DFT results

| Compound | Space group | Functional | Near-Fermi-level density of states (DOS, window half-width ≈ 0.2 eV) [states/eV per atom] |
|---|---|---|---|
| NaAlSi | P4/nmm | MS2 | 0.102 |